Calculated properties

formula; case; method; remark; result
a (001) superlattice of anatase TiO2 and ZrO2; 2 and 2 cation planes in turn, stress-free, space group P21/m, the ideal anatase cell's axes a ≤ b; PBEsol on r2SCAN+rVV10 geometries; not checked against measurements; "average Born effective charge of Zr along the a axis 5.31 e; bb component of the Born effective charge tensor averaged over Zr sites 5.32 e; mean Born effective charge Z*_cc of Zr 5.48 e; average Born effective charge of Ti along the a axis 6.20 e; bb component of the Born effective charge tensor averaged over Ti sites 5.69 e; mean Born effective charge Z*_cc of Ti 5.02 e"
8-formula-unit anatase TiO2 supercell with 3 Zr substituted for Ti; SG P2, 1 SQS cell, unstressed, ideal-anatase axes a ≤ b; PBEsol on r2SCAN+rVV10 geometries; not checked against measurements; "average Born effective charge of Zr along the a axis 6.01 e; bb component of the Born effective charge tensor averaged over Zr sites 6.01 e; mean Born effective charge Z*_cc of Zr 5.47 e; average Born effective charge of Ti along the a axis 6.17 e; bb component of the Born effective charge tensor averaged over Ti sites 6.17 e; mean Born effective charge Z*_cc of Ti 5.33 e"
Ba-doped SrZrO3 perovskite (2 Ba replacing Sr per 8 f.u.); one quasi-random supercell, stress: none, space group: P21/m, pseudocubic axes: a ≤ b ≤ c; PBEsol on r2SCAN+rVV10 geometries; not checked against measurements; "average Born effective charge of Zr along the a axis 5.98 e; bb component of the Born effective charge tensor averaged over Zr sites 5.95 e; mean Born effective charge Z*_cc of Zr 6.01 e; average Born effective charge of O along the a axis -2.83 e; bb component of the Born effective charge tensor averaged over O sites -2.83 e; mean Born effective charge Z*_cc of O -2.87 e"
a (111) superlattice of perovskite SrTiO3 and SrZrO3; 3 and 1 cation planes in turn, stress-free, space group P-1, pseudocubic axes a ≤ b ≤ c; PBEsol on r2SCAN+rVV10 geometries; not checked against measurements; "average Born effective charge of Zr along the a axis 6.67 e; bb component of the Born effective charge tensor averaged over Zr sites 6.70 e; mean Born effective charge Z*_cc of Zr 6.74 e; average Born effective charge of O along the a axis -3.14 e; bb component of the Born effective charge tensor averaged over O sites -3.12 e; mean Born effective charge Z*_cc of O -3.15 e"